DFT results

Crystal & Symmetry & Case & observed & Method & Remark & Result \\
\hline
Mn2Bi3SbSeS7 & P2_1/m, no. 11 & - & - & r2SCAN+rVV10 & - & incompressibility 40 GPa \\
AgB3O5 & Pna21 & - & - & r2SCAN meta-GGA & - & shear modulus G 40 GPa; tensile modulus 106 GPa \\
HfBe4O6 & I-42m, no. 121 & - & - & r2SCAN meta-GGA & - & mass per unit volume 5.89 g cm⁻³; E_hull (compound itself excluded from the hull) 207 meV per atom; atomization energy per atom 6.51 eV atom⁻¹ \\
Zn8CuCa7O16 & P1, no. 1 & - & - & r2SCANh & the magnetic order is undecided & magnetic moment 0.0 μB per atom \\
Ge28Sb3 & R3m, no. 160 & (12-32) face & - & r2SCAN+rVV10 & - & surface energy σ 1.1 J/m² \\
Tl3SrHgTa3O14 & R-3m & - & - & r2SCAN+rVV10 & - & volume per atom 13 A^3/atom \\
Zn5CdCs2O7 & Pmn2_1, no. 31 & - & - & HSE06 hybrid DFT & - & theoretical band gap Eg 2.3 eV \\
scheelite-type HfSiO4 & - & - & HfSiO4 (amorphous): band gap 6.0 eV & PBE0 & - & theoretical band gap Eg 7.5 eV \\
PbO2 & Pnma & - & bulk modulus 225 GPa (PbCl2 type) & r2SCAN meta-GGA & - & incompressibility 111 GPa \\
TcSr2LiO6 & I4/m, no. 87 & - & - & DD-r2SCANH with spin-orbit coupling & - & theoretical band gap Eg 2.7 eV \\
InMg3LiTeSe4 & P1, no. 1 & - & - & r2SCAN+rVV10 & - & shear modulus G 15 GPa; tensile modulus 41 GPa \\
AlInBeSiP4 & I-4, no. 82 & (100) face & - & r2SCAN meta-GGA & - & surface energy σ 1.3 J/m² \\
Cd4Pt & Im-3m, no. 229 & - & - & r2SCAN meta-GGA & - & magnetic moment 0.0 μB per atom \\
TaHf2RbN4 & P-6m2, no. 187 & - & - & r2SCAN meta-GGA & - & formation energy -1.5 eV atom⁻¹ \\
Mn23B2C4 & Imm2, no. 44 & - & - & r2SCAN meta-GGA & the magnetic order is undecided & magnetic moment 0.0 μB per atom \\
La2Th2UO10 & R-3m & - & - & r2SCAN meta-GGA & - & volume per atom 15 A^3/atom \\
Ti3CuAu2 & P21/m & - & - & r2SCAN meta-GGA & - & shear modulus G 54 GPa; tensile modulus 143 GPa \\
CdI2 & Ibam, no. 72 & substitutional Li on the Cd site (Li_Cd) & - & the study of a defect (r2SCAN+rVV10, against HSE06's band edges, with one trapped carrier's self-interaction removed) & - & formation energy of the defect with the Fermi level at mid-gap, under growth conditions that favour it 0.88 eV \\
SnTi3Mn2O12 & Cmmm, no. 65 & - & - & r2SCAN+U & - & surface oxygen vacancy formation energy -1.34 eV \\
WNb5Ca4CsO20 & P-1, no. 2 & - & - & r2SCAN meta-GGA & - & incompressibility 52 GPa \\
Ca6Cd2As2S5 & R-3m & - & - & r2SCAN meta-GGA & - & clamped-ion permittivity ε∞ computed with the r2SCAN functional 6.05 \\
AlInRh2 & Fm-3m, no. 225 & - & - & r2SCAN+rVV10 & - & volume per atom 15 A^3/atom \\
CdMg2S3 & Cmc2_1, no. 36 & - & - & HSE06 hybrid DFT & - & formation energy -1.3 eV atom⁻¹ \\
Cd2Rh5SiB2 & P2/m, no. 10 & non-spin-polarized & - & r2SCAN meta-GGA & - & mass per unit volume 9.88 g cm⁻³; atomization energy per atom 5.04 eV atom⁻¹; D(EF) 0.36 per eV per atom \\